[transition-state theory on optB88-vdW//r2SCAN+rVV10 (no better than guessing on published processes)] bare TiN(100) compared with a-Si3N4 terminated by 4.3 NH2 and 4.3 NH groups per nm², initial uptake of bis(ethylcyclopentadienyl)ruthenium after the inhibitor acetic acid (100 Pa; a layer with a one-molecule gap in each cell wherever it stays), precursor at 10 Pa (remark: r2SCAN+rVV10 missed its lab check on sticking probabilities; first steps on ideal surfaces, not a film's selectivity; one patch of a glass that a learned potential made; the slab has a lower form; this approach missed its lab check on selectivity; uptake on Si3N4 is rough; uptake on TiN(100) is rough): log10 of the uptake rate ratio, TiN(100) versus Si3N4, 250 °C = 15.6, log10 of the uptake rate ratio, TiN(100) versus Si3N4, 350 °C = 13.2